At the HSE06 level, the (010) surface of Zr2Co2Al in Immm (10.4 Å film) shows a workfunction of 3.94 eV.

At the PBEsol level, a (001)-cut slab of Cu3 Ni1 (about 13 Å thick ({10-10} on the underlying hexagonal axes), with In for the outermost Cu) shows a workfunction of 4.19 eV.

At the r2SCAN level, a (100)-oriented surface of Nb1 O4 Sr2 in I4/mmm, #139 (8.0 Å film) shows a workfunction of 2.22 eV.

At the HSE12s level, the (10-10) surface of Ti6ZnAs2 in P-62m (11.9 Å film) shows a workfunction of 3.69 eV.